{"formula": "Ti₂YLiO₆", "sg": "R3", "xc": "SevenNet-l3i5 (machine-learned potential)", "elastic constant C44 [GPa]": 25.22, "Poisson's ratio (Hill average)": 0.365, "longitudinal speed of sound in a polycrystal [km/s]": 6.126, "transverse speed of sound in a polycrystal [km/s]": 2.821, "elastic Debye temperature [K]": 421.5}
{"formula": "Ga4B2As5Sb", "sg": "P3m1", "xc": "PBEsol", "elastic constant C44 [GPa]": 40.33, "Poisson's ratio (Hill average)": 0.245, "Vickers hardness (empirical estimate) [GPa]": 7.127, "longitudinal speed of sound in a polycrystal [km/s]": 5.095, "transverse speed of sound in a polycrystal [km/s]": 2.960, "elastic Debye temperature [K]": 357.5}
{"formula": "Sc3FeN", "sg": "Pm-3m", "xc": "r²SCAN", "elastic constant C44 [GPa]": 75.55, "largest spin moment on one atom [μB]": 2.788, "Poisson's ratio (Hill average)": 0.234, "longitudinal speed of sound in a polycrystal [km/s]": 7.122, "transverse speed of sound in a polycrystal [km/s]": 4.199, "elastic Debye temperature [K]": 540.2}
{"formula": "Zr₄N₃", "sg": "R3m", "xc": "MACE-MPA-0 (machine-learned potential)", "elastic constant C44 [GPa]": 40.04, "Poisson's ratio (Hill average)": 0.328, "longitudinal speed of sound in a polycrystal [km/s]": 6.340, "transverse speed of sound in a polycrystal [km/s]": 3.211, "elastic Debye temperature [K]": 444.0}
{"formula": "Co₃ZrHf₂", "sg": "P4/mmm", "xc": "r²SCAN", "remark": "doubtful", "elastic constant C44 [GPa]": 76.44, "orbital moment of the most magnetic element [μB]": 0.045, "Poisson's ratio (Hill average)": 0.269, "longitudinal speed of sound in a polycrystal [km/s]": 4.824, "transverse speed of sound in a polycrystal [km/s]": 2.711, "elastic Debye temperature [K]": 355.5}
{"formula": "CaTi2In4", "sg": "I4/mmm", "xc": "PET-OMat-S (machine-learned potential)", "elastic constant C44 [GPa]": 33.58, "Poisson's ratio (Hill average)": 0.282, "longitudinal speed of sound in a polycrystal [km/s]": 4.026, "transverse speed of sound in a polycrystal [km/s]": 2.217, "elastic Debye temperature [K]": 260.5}
{"formula": "K2Au", "sg": "P6/mmm", "case": "on the lattice of K2Cu", "xc": "PBEsol", "elastic constant C44 [GPa]": 1.22}
{"formula": "PNi₂GaO₆", "sg": "R3", "xc": "MACE-MPA-0 (machine-learned potential)", "elastic constant C44 [GPa]": 65.42, "Poisson's ratio (Hill average)": 0.312, "longitudinal speed of sound in a polycrystal [km/s]": 7.483, "transverse speed of sound in a polycrystal [km/s]": 3.915, "elastic Debye temperature [K]": 619.9}
{"formula": "W4Ni", "sg": "I4/m", "xc": "EAM (force field)", "elastic constant C44 [GPa]": 129.1, "Poisson's ratio (Hill average)": 0.277, "longitudinal speed of sound in a polycrystal [km/s]": 4.724, "transverse speed of sound in a polycrystal [km/s]": 2.622, "elastic Debye temperature [K]": 350.6}
{"formula": "PtLa₂As₂", "sg": "P6₃/mmc", "xc": "PET-OMAD-S (machine-learned potential)", "elastic constant C44 [GPa]": 42.01, "Poisson's ratio (Hill average)": 0.340, "longitudinal speed of sound in a polycrystal [km/s]": 3.912, "transverse speed of sound in a polycrystal [km/s]": 1.925, "elastic Debye temperature [K]": 221.4}
{"formula": "FeRe₃Hf₂", "sg": "R3̄m", "xc": "SevenNet-l3i5 (machine-learned potential)", "elastic constant C44 [GPa]": 5.85, "Poisson's ratio (Hill average)": 0.464}
{"formula": "Zn₂TlRbP₂", "sg": "P3̄m1", "xc": "PET-OMat-S (machine-learned potential)", "elastic constant C44 [GPa]": 12.91, "Poisson's ratio (Hill average)": 0.262, "longitudinal speed of sound in a polycrystal [km/s]": 3.501, "transverse speed of sound in a polycrystal [km/s]": 1.989, "elastic Debye temperature [K]": 223.2}